Computed values

crystal; space group; functional; shear modulus G [GPa]; Young's modulus [GPa]
LaNi2H6; P6/mmm; r2SCAN; 60; 150
Ti2TcCo; Fm-3m; r2SCAN; 99; 253